Simulation summary

Within r²SCAN, Ca2Pd4Zn3 (Cmce) is found to have a partial DOS of Ca 3d states at EF per eV and Ca atom of 0.27, a partial DOS of Pd 4d states at EF per eV and Pd atom of 0.12 and a partial DOS of Zn 3d states at EF per eV and Zn atom of 0.006.

SrSeF (Immm) was studied in r²SCAN, where its partial DOS of Sr 4d states at EF per eV and Sr atom equals 0.018, its partial DOS of Se 4p states at EF per eV and Se atom equals 0.17 and its partial DOS of F 2p states at EF per eV and F atom equals 0.001.

TiRhAu (Imm2) was studied in r²SCAN, where its partial DOS of Ti 3d states at EF per eV and Ti atom equals 0.59, its partial DOS of Rh 4d states at EF per eV and Rh atom equals 0.39 and its partial DOS of Au 5d states at EF per eV and Au atom equals 0.045.

TiTaPd (P4/nmm) was studied in r²SCAN, where its partial DOS of Ti 3d states at EF per eV and Ti atom equals 0.70, its partial DOS of Ta 5d states at EF per eV and Ta atom equals 0.95 and its partial DOS of Pd 4d states at EF per eV and Pd atom equals 0.16.